According to vdW-DF2, Hf2Ni6B (Fm-3m) has an electronic DOS in a window of about ±0.2 eV centered on the Fermi energy of 0.706 states/eV per atom.
At the HSE06 level, cubic perovskite SrNiO3 shows an electronic DOS in a window of about ±0.2 eV centered on the Fermi energy of 0.290 states/eV per atom.
At the HSE03 level, CaAg2Ge2 (I4/mmm) (+4.5% biaxial strain in the (001) plane) shows an electronic DOS in a window of about ±0.2 eV centered on the Fermi energy of 0.286 states/eV per atom.
According to AM05, TiVGe (I4/mmm) (+6.75% shear strain between [100] and [001]) has an electronic DOS in a window of about ±0.2 eV centered on the Fermi energy of 0.606 states/eV per atom.
According to r²SCAN, intermetallic Pd2Co3Ni2 (R3m) has an electronic DOS in a window of about ±0.2 eV centered on the Fermi energy of 1.041 states/eV per atom, a spin polarization P close to the Fermi level of -72.82 % and a maximum local spin moment of 2.060 Bohr magnetons.
According to HSE06, lithium calcium silver antimonide (Li2CaAg2Sb2) (R-3m) (on the lattice of Li2CaAg2As2) has an electronic DOS in a window of about ±0.2 eV centered on the Fermi energy of 0.128 states/eV per atom.
According to vdW-DF2, ruthenium platinum nickel germanide (RuPtNi2Ge2) (P4mm) has an electronic DOS in a window of about ±0.2 eV centered on the Fermi energy of 0.877 states/eV per atom and a maximum local spin moment of 0.001 Bohr magnetons.
At the BLYP level, LaPdAl5 (P4/mmm) shows an electronic DOS in a window of about ±0.2 eV centered on the Fermi energy of 0.457 states/eV per atom, a polycrystalline shear modulus in the Voigt-Reuss-Hill approximation of 38.56 GPa, an aggregate Young's modulus Y (VRH) of 94.90 GPa, an elastic constant C11 of 126.1 GPa, an elastic constant C12 of 19.09 GPa and an elastic constant C13 of 27.56 GPa.
At the TM level, Ti2V2CN3 (Cmmm) (+3.6% uniaxial strain along [001]) shows an electronic DOS in a window of about ±0.2 eV centered on the Fermi energy of 0.481 states/eV per atom.
According to BEEF-vdW, cobalt silicide (Co5Si) (Cmmm) (on the lattice of Co5Ge) has an electronic DOS in a window of about ±0.2 eV centered on the Fermi energy of 1.242 states/eV per atom, a spin polarization P close to the Fermi level of -68.09 % and a maximum local spin moment of 1.528 Bohr magnetons.
According to r²SCAN, intermetallic PdNi2Zn (P4/mmm) has an electronic DOS in a window of about ±0.2 eV centered on the Fermi energy of 0.680 states/eV per atom, a mean carrier speed at the Fermi energy of 3.772 10⁵ m/s, a spin polarization P close to the Fermi level of -63.23 % and a maximum local spin moment of 0.646 Bohr magnetons.
At the HSE06 level, intermetallic Sr4In5La (P4/mmm) shows an electronic DOS in a window of about ±0.2 eV centered on the Fermi energy of 0.462 states/eV per atom.
At the r²SCAN+rVV10 level, TaPt (Pm-3m) shows an electronic DOS in a window of about ±0.2 eV centered on the Fermi energy of 1.303 states/eV per atom and a mean carrier speed at the Fermi energy of 4.603 10⁵ m/s.
At the r²SCAN level, intermetallic TiFe2Cd (P4/mmm) (remark: doubtful) shows an electronic DOS in a window of about ±0.2 eV centered on the Fermi energy of 0.895 states/eV per atom, a mean carrier speed at the Fermi energy of 2.849 10⁵ m/s, a spin polarization P close to the Fermi level of -46.16 %, a polycrystalline shear modulus in the Voigt-Reuss-Hill approximation of 50.82 GPa, an aggregate Young's modulus Y (VRH) of 130.8 GPa and an elastic constant C11 of 140.6 GPa.
At the vdW-DF level, intermetallic MnPtCu2 (P4/mmm) shows an electronic DOS in a window of about ±0.2 eV centered on the Fermi energy of 0.343 states/eV per atom, a mean carrier speed at the Fermi energy of 5.067 10⁵ m/s, a spin polarization P close to the Fermi level of -38.70 % and a maximum local spin moment of 3.987 Bohr magnetons.
At the PBEsol level, intermetallic CoPtPdNi5 (P4/mmm) (+0.5% uniaxial strain along [110]) shows an electronic DOS in a window of about ±0.2 eV centered on the Fermi energy of 1.413 states/eV per atom, a spin polarization P close to the Fermi level of -69.44 %, a maximum local spin moment of 1.864 Bohr magnetons, a strain energy of 0.202 meV/atom and a uniaxial stress σ (positive in tension) of 1.179 GPa.
According to r²SCAN, titanium gallium carbide (Ti2GaC) (R3m) (-1% uniaxial strain along [1-100]) has an electronic DOS in a window of about ±0.2 eV centered on the Fermi energy of 0.294 states/eV per atom, a mean carrier speed at the Fermi energy of 4.726 10⁵ m/s, a strain energy of 1.297 meV/atom and a uniaxial stress σ (positive in tension) of -3.042 GPa.
At the r²SCAN+SOC level, Ti2ZrSe2Te4 (P3m1) (+1.6% biaxial strain in the (0001) plane) shows an electronic DOS in a window of about ±0.2 eV centered on the Fermi energy of 0.553 states/eV per atom.
At the vdW-DF-cx level, ordered BiGaS1.5Te1.5 (R3m) shows an electronic DOS in a window of about ±0.2 eV centered on the Fermi energy of 0.063 states/eV per atom.
At the rVV10 level, Nb2SiC (P63/mmc) shows an electronic DOS in a window of about ±0.2 eV centered on the Fermi energy of 0.351 states/eV per atom.
According to LDA, VH4 (C2/c) (on the lattice of SnH4) has an electronic DOS in a window of about ±0.2 eV centered on the Fermi energy of 0.970 states/eV per atom, a spin polarization P close to the Fermi level of 100 % and a maximum local spin moment of 1.016 Bohr magnetons.
According to HSE06, Hf4CN (Cmmm) has an electronic DOS in a window of about ±0.2 eV centered on the Fermi energy of 0.307 states/eV per atom.
At the HSE06 level, intermetallic MnPt2Ni4 (C2/m) shows an electronic DOS in a window of about ±0.2 eV centered on the Fermi energy of 0.320 states/eV per atom, a spin polarization P close to the Fermi level of -30.31 % and a maximum local spin moment of 4.149 Bohr magnetons.
According to rev-vdW-DF2, titanium tin sulfide (TiSn2S6) (P-31m) (on the lattice of HfSn2S6) has an electronic DOS in a window of about ±0.2 eV centered on the Fermi energy of 0.170 states/eV per atom.